Simulation summary

orthorhombic Sr₂TaNO₃ (space group Cmcm); MACE-MPA-0 (machine-learned potential); bulk modulus 120 GPa
monoclinic Al₂Si₂TeS (space group P2/m); DFT-LDA; bulk modulus 38 GPa